ZnNaAsS$_4$ [I$\bar{4}$] by r²SCAN+rVV10 -> ΔH$_f$ -0.60 eV/atom
ZrSiSe [P4/nmm] by r²SCAN+rVV10 -> ΔH$_f$ -1.24 eV/atom